DFT results

r2SCAN+rVV10//rev-vdW-DF2 gives the MoSi2(10-11) surface reaction SiCl2CH3* → SiClCH3* + Cl* (hexagonal crystal structure, Si-terminated slab) (remark: not checked against measurements) a reaction energy with each species adsorbed separately of -0.78 eV.

r2SCAN+rVV10//rev-vdW-DF2 gives the reaction cyclo[CH2CH2CH2CH2CH2CH]* → cyclo[CH2CH2CH2CH2CHCH]* + H* on Co(0001) (remark: not checked against measurements) a reaction energy with each species adsorbed separately of -0.49 eV.

rev-vdW-DF2 gives the reaction Ru(Me-amd)2(CO)2* + O* → Ru(CH3NC(CH2)NCH3)(Me-amd)(CO)2* + OH* on Ru(10-11) (Me-amd: N,N'-dimethylacetamidinate) (remark: this method puts whole depositions too far uphill) a reaction energy with each species adsorbed separately of 0.06 eV.

rev-vdW-DF2 predicts that the reaction W((CH3)3CN)2(N(CH3)2)* → W((CH3)3CN)(N(CH3)2)* + (CH3)3CN* on W(110) (remark: this method puts whole depositions too far uphill) has a reaction energy with each species adsorbed separately of -1.21 eV.